Crystal  Space group  Functional  Volume [Å³/atom]
Al$_3$As$_3$GaSb  P3m1, no. 156  r²SCAN  24.4
Cd$_3$Pb$_2$STe$_4$  R3m, no. 160  PET-OMAD-S (machine-learned potential)  36.5